{"compound": "an As vacancy with added F near the interface of Al2O3 on cation-terminated In0.5Ga0.5As(001)", "system": "2.0 Å into the In0.5Ga0.5As from interface 1, the upper cation-terminated (001) face of In0.5Ga0.5As against Al2O3", "method": "TASK", "remark": "one site in one model; a metastable level in HSE06; its depth differs with its charge; the same calculation in HSE06 missed its lab check", "thermodynamic charge transition level ε(+2/+1) referenced to the In₀.₅Ga₀.₅As valence band maximum [eV]": 0.30}